The reaction O-Hf(OMe)3* + H2O + H2O → O-Hf(OH)(OMe)2* + MeOH + H2O (co-reactant's ligand exchange; following O-H* + Hf(OMe)4 → O-Hf(OMe)3* + MeOH; the grafted Hf is bonded to one O and one OH of the surface) on α-cristobalite SiO2(101) with 4.9 single silanols per nm² (1.63 nm² cell) was studied in r2SCAN+rVV10 (remark: this method missed its lab check on barriers; a lower path may exist), where its activation barrier relative to the adsorbed state equals 0.56 eV, its transition-state energy relative to the separated reactants equals -1.35 eV, its reverse barrier from the adsorbed products equals 0.19 eV and its overall kinetic barrier for reaction and desorption (largest cumulative climb between any state and a later one) equals 1.94 eV. Within ωB97M-V//r2SCAN+rVV10, the reaction H* + H* → H2(g) (recombinative desorption; both atoms leave one Si atom) with both atoms from the first of two neighbouring top atoms that aren't dimerised (SiH-H and GeH-H) on H-terminated Si(001)-(2×1) (2.36 nm² slab cell) (remark: r2SCAN+rVV10 missed its lab check on barriers) is found to have an Ea of 2.05 eV and a reverse barrier from the adsorbed products of 0.03 eV.